At the ωB97M-V//r²SCAN+rVV10 level, the reaction Zr* + 4 F* + 3 H2O(g) → Zr vacancy + ZrF(OH)3(g) + 3 HF(g) at a top Zr atom (originally bonded to 6 F; already out on the surface, 6.4 Å from its lattice site) on fluorinated (-111) facet of m-ZrO2 carrying 18.0 F per square nanometre (for a reconstructed variant of the surface, lateral cell area 1.33 nm²) (remark: r2SCAN+rVV10 missed its lab check on which materials etch; the surface has many rebuilt forms, and lower ones may exist; the surface is metastable, as it has a lower form) shows an overall reaction energy per atom removed of 4.13 eV.